formula, space group, theory, formation energy referenced to the I-4 phases of GaVSe4 and AlVSe4 [meV per atom]
monoclinic AlGaV2Se8, C2, PBEsol, -0.165